Q: What does r2SCAN meta-GGA give for Dy6Ni2Ga (Immm)?
A: The E_f is -0.39 eV atom⁻¹.

Task: estimate the HSE06 hybrid DFT result for tetragonal Cu₂BeSnS₄ (#82).
Answer: E_f -0.63 eV atom⁻¹

Q: What does r2SCAN meta-GGA give for tetragonal Ag₂HgSiSe₄ (#121)?
A: The E_f is -0.31 eV atom⁻¹.

Task: estimate the r²SCAN+rVV10 result for monoclinic Ag₂GaBO₄ (#7).
Answer: E_f -1.51 eV atom⁻¹

Task: estimate the r2SCAN meta-GGA result for Y5Ag2Bi (I4/mcm).
Answer: E_f -0.44 eV atom⁻¹

Task: estimate the r2SCAN meta-GGA result for orthorhombic MgHf₃O (#63).
Answer: E_f -1.02 eV atom⁻¹

Task: estimate the r2SCAN meta-GGA result for L12 HfRh₃.
Answer: E_f -0.78 eV atom⁻¹

Q: What does r2SCAN meta-GGA give for hexagonal Y₁₂Fe₅C₁₅ (#189)?
A: The E_f is -0.40 eV atom⁻¹.